formula & system & method & remark & frequency at which the cumulative κ$_{L}$ reaches 50% of its total [THz] & Λ$_{ph}$ at 50% cumulative κ$_{ph}$ [nm] \\
\hline
3C-SiC & interstitial P, charge +1, no free-carrier scattering, 1e20 defects/cm³, 300 K, relaxation-time approximation & PBEsol (partly with r2SCAN force constants) + T-matrix and Boltzmann transport & the same calculation in r2SCAN missed its lab check on dopants that give free carriers; the defect's scattering is probably a little low; may not be converged in the phonon mesh; from a small supercell, whose images affect the defect strongly & 1.9 & 2400 \\